Simulation summary

HSE06 ΔSCF on r2SCAN+rVV10 geometries gives a surface N atom (bonded to 2 Si, and to Al of the adsorbate; 1.4 Å below the adsorbate-free surface's top heavy atom) beside the adsorbed product of the step N-H* + AlMe2(OiPr) → N-AlMe(OiPr)* + CH4 on (0001)-oriented β-Si3N4 with surface concentrations of 6.0 × 10¹⁴ NH2/cm² and 6.0 × 10¹⁴ NH/cm² (adsorption density 0.67 nm⁻²) (remark: its lab check passed, but had no case like this; the product may have lower forms) a core-level N 1s binding energy (from the vacuum level of the adsorbate-free surface, calibrated to one measured line) of 399.94 eV and a core-level N 1s binding-energy shift (relative to the substrate's own line) of -0.49 eV.

PBEsol ΔSCF on r2SCAN+rVV10 geometries predicts that an N atom (in F2N; bonded to 2 F, and to C of the surface) of reacted NF3 (split into CH3F2N (with CH3 from the slab, with no bond to the surface) and F (on Si)) on α-cristobalite SiO2(101) surface with 2.4 OSi(CH3)3 and 2.4 OH groups per nm² (adsorption density 0.61 nm⁻²) (remark: its lab check passed, but had no case like this; one of several forms of this termination; other products may be lower; less sure, as electrons probably drifted into a level that the hole pulls down) has a core-level N 1s binding energy (from the vacuum level of the adsorbate-free surface, calibrated to one measured line) of 408.78 eV.